DFT results

We ran HSE06+D3 on a freestanding sheet of rhombohedral MgI$_2$ [R$\bar{3}$m] (2 layers) and found that its electron affinity is 2.52 eV.
We ran BEEF-vdW on tetragonal CaMo$_2$Ge$_2$C [P4/mmm] and found that its density of states within about 0.4 eV of the Fermi level is 0.495 states/eV per atom.
When neutral bismuth on the titanium site (site 2 of 2) in hexagonal Ti$_4$GeC$_2$Bi [P$\bar{6}$m2] (32-atom cell) is calculated with PBEsol, the density of states within about 0.4 eV of the Fermi level is 0.588 states/eV per atom.
We ran PBEsol on a (100) slab of TiFePt$_2$ (about 8 Å thick ({110} on the underlying tetragonal axes), with Mn for the outermost Fe) (remark: doubtful) and found that its density of states within about 0.2 eV of the Fermi level is 0.785 states/eV per atom, its spin polarisation near the Fermi level is -32.22 % and its largest spin moment on one atom is 4.064 μB.
We ran PBEsol on ZrNbRuC [P-6m2] and found that its density of states within about 0.4 eV of the Fermi level is 0.606 states/eV per atom.
When monoclinic Hf$_3$TiS$_4$Se$_4$ [Cm] is calculated with r²SCAN+D3(BJ), the hole mass (harmonic mean over directions) is 0.270 m_e.
When cadmium on the indium site in hexagonal CuIn [P6$_3$/mmc] (1 in 12) is calculated with r2SCAN, the lattice constant a is 7.769 Å, the lattice constant c is 4.236 Å, the mean distance from the doped site to its 6 nearest neighbours is 2.766 Å and the change in volume per atom is -0.449 %.
When lithium on the gallium site (14-fold site) in cubic ScCoGa$_3$ [Pm$\bar{3}$m] (1 in 18) is calculated with r²SCAN+SOC, the substitution energy is -0.34 eV.
When a neutral zinc vacancy defect in a sheet of MgZnBi (24-atom cell, from the pure elements) is calculated with WC (remark: doubtful: it includes the strain energy of another functional's geometry), the defect formation energy is -0.32 eV.
When a neutral strontium self-interstitial in orthorhombic SrMg$_2$Ti$_2$O$_7$ [Imm2] (24-atom cell) is calculated with HSE06 (remark: doubtful), the calculated widest gap near the Fermi level is 3.182 eV, the net spin moment of the cell is 0.250 μB and the largest spin moment on one atom is 0.191 μB.
When tin on the aluminum site (site 4 of 6) in triclinic Al$_3$As$_2$Sb [P1] (1 in 12) is calculated with r2SCAN, the lattice constant a is 4.198 Å, the lattice constant b is 7.168 Å, the lattice constant c is 10.95 Å, the mean distance from the doped site to its 4 nearest neighbours is 2.739 Å and the change in volume per atom is 1.855 %.
We ran HSE06 on orthorhombic Mg$_3$PtPd [Cmcm] and found that its calculated band gap is 0.00 eV.
We ran HSE06 on the (110) surface of Nb2FePd [P4/mmm] (6.0 Å film) and found that its calculated band gap is 0.00 eV.
We ran HISS on monoclinic AgFeO$_2$ [C2/c] (remark: doubtful: the run may have ended in a false, metastable or unconverged electronic or spin state) and found that its net moment is 0.25 μB per atom.
We ran PBEsol on cubic BaPbHfZrO$_6$ [F$\bar{4}$3m] and found that its energy of mixing from BaPbHf2O6 and BaPbZr2O6 in the Fm-3m structure is -0.274 meV/atom.
We ran HSE06 on the (010) surface of LuSeO3F [P21/m] (10.3 Å film) and found that its mean distance to the nearest neighbour is 1.848 Å, its distance between the film's outermost nuclei is 9.348 Å and its shortest distance between two atoms is 1.651 Å.
We ran PBEsol on Sc3Te4 [C2/m] and found that its density of states within about 0.2 eV of the Fermi level is 0.508 states/eV per atom.
When orthorhombic Ta$_4$ReMo$_2$Ir [Pmmm] is calculated with TPSS (remark: doubtful: it includes the strain energy of another functional's geometry), the energy of mixing from Ta4Mo3Ir and Ta4Re3Ir in the Pmmm structure is -36.56 meV/atom.
We ran PBEsol+DMFT on molybdenum on the manganese site in tetragonal MnPt$_4$PdAs [P4/mmm] (1 in 4) and found that its largest lasting moment of a d shell in the paramagnet is 4.179 μB and its largest instantaneous moment of a d shell is 4.250 μB.
When a neutral niobium vacancy defect in trigonal TiNbAlC [P$\bar{3}$m1] (32-atom cell, from the pure elements) is calculated with r2SCAN, the defect formation energy is 4.29 eV.
When the (100) surface of AgCd2AlS4 [I-42m] (5.7 Å film) is calculated with PBEsol, the ionization potential is 6.15 eV.
When the (101) surface of Zr4CoGa [P4/mcc] (6.2 Å film) is calculated with HSE06, the work function is 3.62 eV.
We ran r²SCAN+rVV10 on silver on the copper site in tetragonal Ba$_2$CuO$_4$ [I4/mmm] (1 in 5) and found that its density of states within about 0.4 eV of the Fermi level is 0.480 states/eV per atom.
We ran LAK on Zr4HfWPd2Si8 [Cm] (remark: doubtful: it includes the strain energy of another functional's geometry) and found that its energy of mixing from Zr2HfPdSi4 and Zr2WPdSi4 in the Pm structure is 38.79 meV/atom.